DFT results

| Formula | Case | Theory | Remark | Br 3d5/2 XPS chemical shift referenced to the Br atom bonded to Si in the free SiBr4 molecule [eV] |
|---|---|---|---|---|
| non-crystalline Al2O3 carrying 7.2 OH per nm² of surface | Br atom (in Br3Si; bonded to Si; one of 3 alike) of reacted SiBr4 (split into Br3HOSi (with OH from the slab, with no bond to the surface) and Br (on Al)), adsorption density 0.90 nm⁻² | HSE06 ΔSCF on r2SCAN+rVV10 geometries | not checked against measurements; one small patch, and a learned potential made the glass; the surface is metastable, as it has a lower form; other products may be lower | -1.28 |